According to r2SCAN+rVV10, isolated hafnium atom on a free-standing hexagonal BN monolayer with a single boron vacancy (where it lands) (remark: this method missed its lab check) has an atom-to-midplane distance of the sheet of 1.39 Å.
At the harmonic transition-state theory on rev-vdW-DF2 level, bond scission in SiF4* giving SiF3* + F* on Si-terminated tetragonal MoSi2(112) after adsorption of an additional 7.3 Si atoms nm⁻² (1.24 nm² cell) (remark: this method missed its lab check on clean surfaces' barriers; the search may have missed a lower arrangement of the layer) shows a log10 of the forward rate coefficient in s⁻¹ at 200 °C of 5.4, a log10 of the forward rate coefficient in s⁻¹ at 300 °C of 6.5, a log10 of the forward rate coefficient in s⁻¹ at 400 °C of 7.2 and a log10 of the reactive sticking probability at 300 °C of -6.3.
At the harmonic transition-state theory on RPBE//rev-vdW-DF2 level, the elementary reaction Ta(NH2)F2* + H* → Ta(NH2)F* + HF* on ε-TaN(10-11) with N termination (remark: freeing the products takes more than this barrier; a reactant or product has no intact minimum) shows a 200 °C forward rate constant per site at unit coverages, log10(k/s⁻¹) of -13.6, a 300 °C forward rate constant per site at unit coverages, log10(k/s⁻¹) of -8.8 and a 400 °C forward rate constant per site at unit coverages, log10(k/s⁻¹) of -5.5.
At the transition-state theory on PBE0-D3(BJ) on r2SCAN+rVV10 geometries level, one Ne atom in organosilicate glass (SiCOH) with 25% of its bridges as Si-CH2-Si (Si32C16O48H32 model) (remark: not checked against measurements; the glass is a bond-switching model; uncertain by an order of magnitude or more; a real film may be far more permeable) shows a median log10 gas permeability over 5 cells (mol·m⁻¹·s⁻¹·Pa⁻¹, dilute limit, 25 °C) of -18.3, a median log10 gas permeability over 5 cells (mol·m⁻¹·s⁻¹·Pa⁻¹, dilute limit, 200 °C) of -16.4 and a median log10 gas permeability over 5 cells (mol·m⁻¹·s⁻¹·Pa⁻¹, dilute limit, 400 °C) of -15.5.
At the PBEsol (partly with r2SCAN force constants) + T-matrix and Boltzmann transport level, Al-site In in alpha-Al2O3 (charge -2, In relaxed off the site, no free-carrier scattering, 1e20 defects/cm³) (remark: the same calculation in r2SCAN missed its lab check on dopants that give free carriers) shows a mean inverse phonon lifetime at 2 THz from the defect mass difference alone of 1.2 ns⁻¹, a mean inverse phonon lifetime at 3 THz from the defect mass difference alone of 11 ns⁻¹, a mean inverse phonon lifetime at 4 THz from the defect mass difference alone of 100 ns⁻¹, a mean inverse phonon lifetime at 6 THz from the defect mass difference alone of 130 ns⁻¹, a mean inverse phonon lifetime at 8 THz from the defect mass difference alone of 72 ns⁻¹ and a mean inverse phonon lifetime at 12 THz from the defect mass difference alone of 38 ns⁻¹.
At the r2SCAN on r2SCAN+rVV10 geometries level, a surface Si atom (bonded to 3 O, and to O of the adsorbate; 3.0 Å below the adsorbate-free surface's top heavy atom) beside reacted butanal (inserted into a surface Si-O bond) on SiO2 (amorphous, dried, strained and exposed Si, free OH: 1.4/nm²) (coverage 0.69 per nm²) (remark: one small patch, and a learned potential made the glass; the surface is metastable, as it has a lower form; other products may be lower) shows a ground-state partial charge on Si from Bader analysis of 3.23 e and a q_Bader(Si) with the core hole (hole charge included) of 3.48 e.
At the ωB97M-V//ωB97X-D3(BJ) level, the gas-phase dissociation GeCl3(OiPr) → GeCl2(OiPr) + Cl (remark: not checked against measurements) shows a bond dissociation energy D_0 of 3.87 eV.
At the ωB97M-V//ωB97X-D3(BJ) level, gaseous Mo(cod)(CO)2 (name: dicarbonyl(1,5-cyclooctadiene)molybdenum) (remark: not checked against measurements) shows a vertical IE of 6.48 eV, an adiabatic ionization energy (AIE) of 6.20 eV, a vertical electron affinity of 0.78 eV, an EA_ad of 1.05 eV and an anion vertical electron detachment energy (VEDE) of 1.40 eV.
According to r2SCAN+rVV10//rev-vdW-DF2, atomic H adsorbed on Si-terminated C54-TiSi2(111) (remark: the same calculation in rev-vdW-DF2 missed its lab check) has a H2(g)-referenced formation energy of -0.31 eV.
According to LC-ωPBE-D3(BJ)/SMD//B3LYP-D4, water attack that cleaves the Zr–N bond of the oxidized zirconium nitride surface model ZrF3-NHZr(OH)3 in an aqueous medium (3 further explicit waters, in pure water, hydrolysis) (remark: this method missed its lab check; the metal has fewer neighbors than in many solids, so may react far more easily than its film; the metal may hold too few waters; ωB97M-V's barriers on metals are below measured ones; forms with a further bridge, which can be much lower, were left out) has a Gibbs free energy barrier at 25 °C (largest rise from the reactants or any preceding minimum) of 78.3 kJ mol⁻¹ and a per-bond log10 TST rate (rate in s⁻¹) in water alone at T = 25 °C of -0.9.
At the RPBE//rev-vdW-DF2 level, the reaction cyclo[C(CHCH)CCHCHCHCH]* → cyclo[C(CHCH)CCCHCHCH]* + H* on Mo(321) shows a forward activation barrier from the adsorbed reactant of 0.16 eV.
At the r2SCAN-D4/SMD//B3LYP-D4 level, the H3PO4-aided reaction of Si(NH2)2F-NH2 (SiN cluster model) with liquid water to break the Si-N bond (3 further explicit waters, etchant at 1 mol/L, an alternative to the lowest path found, associative path) (remark: this method missed its lab check; ωB97M-V's Si-N barriers are far below those from measured etch rates) shows a Gibbs free energy barrier at 25 °C (largest rise from the reactants or any preceding minimum) of 98.5 kJ mol⁻¹.